First-principles data

When tetragonal Cd3Mn2SeTe4 [No. 119] is calculated with r²SCAN+rVV10 (remark: not the ground state), the hole effective mass (harmonic mean over directions) is 0.301 mₑ and the highest spin moment of any atom is 4.525 μB.
We ran GGA-PBEsol on orthorhombic Ba5Se4Te [No. 71] and found that its hole effective mass (harmonic mean over directions) is 0.476 mₑ, its Hill-averaged shear modulus GH is 21.56 GPa, its Hill-averaged Young's modulus is 54.41 GPa, its polycrystalline Poisson's ratio ν (Hill average) is 0.262 and its polycrystalline longitudinal sound velocity is 3.603 km s⁻¹.
When cubic CdLiPtTa [No. 216] is calculated with LDA, the hole effective mass (harmonic mean over directions) is 0.340 mₑ.
When Cd4MgTe5 [R3m] is calculated with r²SCAN, the hole effective mass (harmonic mean over directions) is 0.272 mₑ.
We ran revTPSS on trigonal Ba3S2Se [No. 164] and found that its hole effective mass (harmonic mean over directions) is 0.585 mₑ.
When cubic B3Ca4N6Na [No. 229] is calculated with rVV10, the hole effective mass (harmonic mean over directions) is 0.793 mₑ.
Measurements on Cu2SnS3 (phase not stated) find a hole mass of 1.8 m_e. We ran HSE on orthorhombic dicopper tin trisulfide (Cu2SnS3) [No. 36] and found that its hole effective mass (harmonic mean over directions) is 0.448 mₑ.
We ran rev-vdW-DF2 on Na2CdSiS3Te [Cm] and found that its hole effective mass (harmonic mean over directions) is 1.005 mₑ.